First-principles data

| Compound | Method | Remark | Fermi level position at 300 K [eV] | Acceptor ionisation energy [eV] | log10 of the solubility limit in cm⁻³ | Supersaturation expressed as a chemical potential difference [eV] |
|---|---|---|---|---|---|---|
| ZnO, doped with 10^18.3 cm⁻³ Li, grown at 1300 °C with anion share 1 and 10^−0.5 bar of hydrogen | r²SCAN | hydrogen from H2 or its compound with the anion, whichever gives it the lower chemical potential | 0.162 | 0.234 | 21.21 | -1.56 |